Simulation summary

zinc-blende aluminium arsenide in F-43m, B$_{\mathrm{i}}$, charge state +1 by HSE06 (partly with r2SCAN force constants) + T-matrix (remark: not checked against measurements; the defect's scattering is probably a little low; a charged defect's resonance can depend on the cell's size; from a small supercell, whose images affect the defect strongly) → lowest-lying phonon scattering resonance frequency, phase-shift derived, sharp or broad 2.0 THz
zinc-blende Ge$_{0.5}$Si$_{0.5}$, Be$_{\mathrm{Ge}}$, ordered approximant, net defect charge -2 e by PBEsol (partly with r2SCAN force constants) + T-matrix (remark: not checked against measurements; from a small supercell, whose images affect the defect strongly; the real, disordered material conducts heat much less well) → lowest-lying phonon scattering resonance frequency, phase-shift derived, sharp or broad 4.3 THz
diamond-cubic germanium, Ir$_{\mathrm{Ge}}$, charge state -1 by PBEsol (partly with r2SCAN force constants) + T-matrix (remark: not checked against measurements; rough, as its electronic state depends on the k-points; the host's gap nearly or wholly closes in this functional; the force constants are rough; sensitive to a small gap between the defect's levels) → lowest-lying phonon scattering resonance frequency, phase-shift derived, sharp or broad 0.74 THz
zinc-blende boron monoarsenide, Co$_{\mathrm{i}}$, net charge: +1, number of unpaired electrons: 2 by r2SCAN + T-matrix (remark: not checked against measurements; leaves out scattering by the defect's spin or reorientation) → lowest-lying phonon scattering resonance frequency, phase-shift derived, sharp or broad 4.4 THz